First-principles data

| crystal | system | functional | remark | isotropic ²⁷Al hyperfine coupling a [MHz] | axial ²⁷Al hyperfine coupling b (A∥ = a + 2b) [MHz] |
|---|---|---|---|---|---|
| sapphire (Al₂O₃) | Cuᵢ center, charge +2, spin 1/2, about Ci symmetry, nucleus: Al with 6 O at 1.81 to 2.07 Å, 2.83 Å from the atom with the most spin, mean of 2 alike | DD-PBE0 on HSE06 geometries | the isotropic part lacks core polarization | -2.15 | 0.71 |
| AlN | N_{Al} center, charge -2, spin 1, about Cs symmetry, nucleus: Al with 4 N at 1.88 to 1.90 Å, 5.41 Å from the atom with the most spin, mean of 2 alike | PBEsol on HSE06 geometries | rough, as it's sensitive to the k-mesh; the isotropic part lacks core polarization | 4.75 | 0.24 |